## omega-phase Ti, +1% [11-20] uniaxial strain
PBE results
c lattice constant: 2.828 Å
D_calc: 4.613 g/cm^3
mean distance to the closest neighbouring atom: 2.697 Å
distance from titanium to the closest atom in its first coordination shell: 2.632 Å
longest Ti–neighbour distance in the first coordination sphere: 3.013 Å
mean strain normal to the load axis: -0.256 %
observed: unstrained Ti (hex, P63/mmc): density = 4.51 g/cm³; unstrained Ti (ω, hP2, P6/mmm): a = 4.625, c = 2.813 Å (metastable, decompressed)